Formula & Space group & Case & Method & Remark & Result \\
\hline
Ca4AsP11 & P1, triclinic & +1% biaxial strain parallel to (100) & DFT-PBEsol & doubtful & static relative permittivity 22.5 \\
yttrium scandium indium nitride YScIn2N4 & R3m, rhombohedral & - & DFT-r2SCAN & - & mh* (harmonic average over directions) 0.435 m_0 \\